## HgZnSe2 [Pmn21]
r2SCAN meta-GGA results
Fröhlich polaron binding energy E$_p$ (hole): 15 meV
Fröhlich polaron binding energy E$_p$ (electron): 5 meV

## scheelite-type YVO$_4$
r2SCAN meta-GGA results
Fröhlich polaron binding energy E$_p$ (hole): 258 meV
Fröhlich polaron binding energy E$_p$ (electron): 292 meV

## orthorhombic CaGe$_2$O$_5$
r2SCAN meta-GGA results
Fröhlich polaron binding energy E$_p$ (hole): 503 meV
Fröhlich polaron binding energy E$_p$ (electron): 106 meV

## perovskite YScO$_3$
r2SCAN meta-GGA results
Fröhlich polaron binding energy E$_p$ (hole): 231 meV
Fröhlich polaron binding energy E$_p$ (electron): 344 meV